- SbNbC2, 2D slab: PBE+SOC average electron effective mass 0.26 m_0
- LuScTa2Se8 (space group Cm), +3% biaxial strain in the (010) plane: DFT-PBE average electron effective mass 0.65 m_0
- CsBa2PI2 (space group P-6m2), sheared by +2.25% between the [0001] and [11-20] axes: optB86b-vdW average electron effective mass 0.40 m_0
- BaGa2ZrO6 (space group P4/mmm): PW91 average electron effective mass 0.60 m_0
- GeSiO4 (space group C2), at 4 GPa: PW91 average electron effective mass 0.54 m_0
- Sc2S2Se (space group P-3m1): PBE+D3(BJ) (remark: doubtful) average electron effective mass 1.31 m_0
- CaPbSn2O6 (space group Pmm2): DFT-r2SCAN average electron effective mass 0.26 m_0
- SrTi2GeO6 (space group P4/mmm), under 4 GPa: DFT-PBEsol (remark: doubtful) average electron effective mass 0.56 m_0